DFT results

Compound	Case	Functional	Remark	Result
interstitial O near the interface of amorphous Al2O3 on amorphous InGaZnO4	1.5 Å into the amorphous InGaZnO4 from interface 2, bonded to 1 In + 2 O at charge +2, bonded to 1 Al + 1 Ga + 1 In + 1 Zn at charge -2	HSE06 hybrid DFT	one site in one model; a metastable level; includes a wider rearrangement of the stack; not converged with the cell's size; its depth differs with its charge; this method missed its lab check; includes rebonding	vertical defect level above the valence band edge of amorphous InGaZnO$_4$, charge state -1 to -2 2.84 eV; reorganization energy in the final charge state, q = -1 → -2 1.74 eV; vertical defect level above the valence band edge of amorphous InGaZnO$_4$, charge state -2 to -1 0.27 eV; reorganization energy in the final charge state, q = -2 → -1 0.83 eV; mass-weighted displacement ΔQ between charge states -1 and -2 11.9 amu^½ Å
In replacing Hf near the interface of an amorphous HfO$_2$ layer on amorphous InGaZnO$_4$	z = 5.7 Å into a-HfO$_2$ (z = 0 at interface 1), bonding neighbors: 7 O	HSE06 hybrid DFT	one site in one model; a metastable level; this method missed its lab check; includes rebonding	vertical defect level above the valence band edge of amorphous InGaZnO$_4$, charge state 0 to -1 3.01 eV; reorganization energy in the final charge state, q = 0 → -1 1.89 eV; mass-weighted displacement ΔQ between charge states 0 and -1 6.4 amu^½ Å
O_i near the a-SiO$_2$/a-InGaZnO$_4$ interface	within amorphous InGaZnO$_4$, 3.7 Å off interface 1, attached to 1 O in charge state q = +2, to 2 Ga and 1 In in charge state q = -2	HSE06 hybrid DFT	one site in one model; a metastable level; the glass itself may hold the carrier; includes a wider rearrangement of the stack; not converged with the cell's size; its depth differs with its charge; this method missed its lab check; includes rebonding	vertical defect level above the valence band edge of amorphous InGaZnO$_4$, charge state +1 to +2 0.01 eV; reorganization energy in the final charge state, q = +1 → +2 2.11 eV; mass-weighted displacement ΔQ between charge states +2 and +1 10.9 amu^½ Å